First-principles data

crystal & symmetry & case & theory & ⟨d(C–Mo)⟩ over 3 Mo neighbors of the defect C [Å] & ⟨d(F–Mo)⟩ over 2 Mo neighbors of the defect F [Å] & net spin magnetic moment [Bohr magnetons] \\
\hline
2H-MoS2 & P63/mmc & C on S's site next to F on S's site, 2H polytype, at the measured lattice, charge -1, Cs symmetry & DFT (r2SCAN) & 1.972 & 2.226 & 0 \\